| crystal | system | method | remark | mean energy over all O sites, relative to the most stable form found (charge +1) [eV] | standard deviation of the energy over all O sites (charge +1) [eV] |
|---|---|---|---|---|---|
| interstitial H in amorphous In-Sn-Zn oxide (In:Sn:Zn = 1:1:1) | 150-atom sample no. 5 | r2SCAN | a learned potential made the glass; not checked against measurements | 0.87 | 0.39 |